Simulation summary

Q: What does PBEsol, harmonic give for BaBeSi2Te6 (P1) (element: Ba)?
A: The single-axis r.m.s. vibration amplitude of barium at 298 K calculated with the PBEsol functional is 0.178 Å.

Task: estimate the PBEsol, harmonic result for BaMg5Sb4 (I-4m2) (element: Ba).
Answer: single-axis r.m.s. vibration amplitude of barium at 298 K calculated with the PBEsol functional 0.165 Å